Calculated properties

gaseous SnF4(NHMe2) (name: (dimethylamine)tetrafluorotin) was studied in G0W0@ωB97X-D3(BJ)//ωB97X-D3(BJ) (remark: not checked against measurements), where its binding energy of occupied level 20, counted from the highest, with levels of like energy grouped equals 36.0 eV.